Computed values

We ran PBE on the body-centered cubic K (110) surface (t_film = 7.4 Å) and found that its DOS near EF (about ±0.2 eV) is 0.816 states/eV per atom.
When the TiN (110) surface (t_film = 8.9 Å) is calculated with PBE, the DOS near EF (about ±0.2 eV) is 0.390 states/eV per atom.
When a two-dimensional (2D) nanosheet of 1T'-MoTe2 (1 monolayer) is calculated with rev-vdW-DF2, the DOS near EF (about ±0.2 eV) is 0.251 states/eV per atom.
When the rock-salt LuBi (001) surface (t_film = 12.3 Å) is calculated with WC, the DOS near EF (about ±0.2 eV) is 0.157 states/eV per atom.
We ran LDA on the GaAl (100) surface (Aem2) (t_film = 9.1 Å) (remark: doubtful) and found that its DOS near EF (about ±0.2 eV) is 0.259 states/eV per atom.
When Zr2CS MAX phase is calculated with PBEsol, the DOS near EF (about ±0.2 eV) is 0.194 states/eV per atom.
We ran LDA on VCl3 (R-3) and found that its DOS near EF (about ±0.2 eV) is 0.965 states/eV per atom, its near-EF spin polarization is 100 % and its largest atomic spin magnetic moment is 1.808 Bohr magnetons.
We ran r2SCAN+SOC on the Sn3Bi2 (0001) surface (P-3m1) (t_film = 21.0 Å) (remark: doubtful: the k-mesh, or the interpolation on it, may be too coarse) and found that its DOS near EF (about ±0.2 eV) is 0.541 states/eV per atom.